wurtzite AlSb / DFT (PBE) / lattice constant a: 4.394 Å / lattice constant c: 7.233 Å / density: 4.084 g/cm³ / mean distance to the nearest neighbour: 2.695 Å / shortest distance between two atoms: 2.695 Å; vs lab value: AlSb (cubic, F-43m): density = 4.26 g/cm³ (298 K)
Al3GaTe2Se2 (P3m1) / DFT (LDA) / energy of formation: -0.47 eV/atom
InTe, point defect V_Te[0] in a sheet, 36-atom simulation cell / AM05 / electron affinity: 4.41 eV
TaNbO5 (P21/m), (0 1 0) surface, slab thickness = 3.9 Å / DFT (PBE) / surface energy: 0.52 J/m2